DFT results

Compound & Method & Remark & Result \\
\hline
fcc Cu(111) covered by bcc V(100) & r2SCAN+rVV10 & - & work of separation 3.33 J/m²; shortest distance across 2.37 Å; contact potential -1.20 eV \\
monoclinic Nb2Se(001) covered by fcc Al(100) & r2SCAN+rVV10 & - & work of separation 1.38 J/m²; shortest distance across 2.76 Å; contact potential 0.749 eV \\
orthorhombic SrRuO3(010) covered by hexagonal Mg(0001), coincidence cell 2 & r2SCAN+rVV10 & - & work of separation 3.21 J/m²; shortest distance across 1.99 Å; contact potential -0.906 eV \\
rhombohedral RbLuSe2(0001) covered by hexagonal Nb2GaC(0001) & r2SCAN+rVV10 & this method failed a lab check: work of separation & work of separation 0.389 J/m² \\
wurtz-stannite Cu2ZnSiS4(110) covered by MAX-phase V2GaC(0001) & r2SCAN+rVV10 & this method failed a lab check: work of separation & work of separation 2.41 J/m² \\
P63/mmc Hf3Al3C5(0001) on Fm-3m GdSb(100) & r2SCAN+rVV10 & - & work of separation 1.60 J/m²; shortest distance across 2.71 Å; contact potential -1.14 eV \\
P63/mmc Ru(10-10) on Pm-3m SrZrO3(100) & r2SCAN+rVV10 & this method failed a lab check: work of separation & work of separation 2.19 J/m² \\
hexagonal Sm(0001) covered by rhombohedral HgIn(01-12) & r2SCAN+rVV10 & - & work of separation 2.17 J/m²; shortest distance across 3.11 Å; contact potential 0.728 eV \\